DFT results

According to GFN1-xTB (tight binding), Si₂CGe in P3m1, #156 (P = 12 GPa) has a computed band gap of 0.0 eV.
According to GGA-PBEsol, Ag₆CdCl₈ in Fm-3m, #225 has a computed band gap of 0.9 eV.
According to WC, NiCo₇ in Pmm2, #25 ((001) in-plane biaxial strain of +1.5%, no out-of-plane cell relaxation) has a total magnetic moment per atom of 1.5 μ_B/atom.
According to HSE06, HgCdS₂ in P-4m2, #115 has a computed band gap of 1.3 eV.
At the Stillinger-Weber (force field) level, Zn₅S₃SeTe in C222₁, #20 shows a Voigt–Reuss–Hill shear modulus of 28.54 GPa, a Young's modulus E in the Hill approximation of 76.59 GPa, a highest Gamma-point phonon wavenumber of the calculated cell of 451.6 cm^-1 and an energy relative to the Imm2 ordering of 0.823 meV per atom.
At the SevenNet-l3i5 (machine-learned potential) level, Co₃SeSn₂S in R3m, #160 shows a ΔE_f of -0.3 eV/atom.
At the GGA-PBE level, ScGa2AlO6 in R3 (remark: doubtful: it includes the strain energy of another functional's geometry) shows a ΔE_f of -2.5 eV/atom.
At the GGA-PBEsol level, weberite-type TaY₃O₇ in C222₁, #20 (+1.5% biaxial strain parallel to (001)) shows a computed E_g^dir of 3.712 eV.